[r2SCAN] CuAg2VS3Se (#8): lowest Γ-point phonon frequency excluding acoustic modes (imaginary reported as negative) = 47.05 cm^-1
[MACE-MPA-0 (machine-learned potential)] BaSr2ZnSb2O (#107): lowest Γ-point phonon frequency excluding acoustic modes (imaginary reported as negative) = -68.32 cm^-1
[PET-OMat-S (machine-learned potential)] CaNbB4 (#191): lowest Γ-point phonon frequency excluding acoustic modes (imaginary reported as negative) = 188.7 cm^-1
[r2SCAN+D3(BJ)] C12H16Cl4N2O6Pt (#2), pressurized to 4 GPa: lowest Γ-point phonon frequency excluding acoustic modes (imaginary reported as negative) = 57.46 cm^-1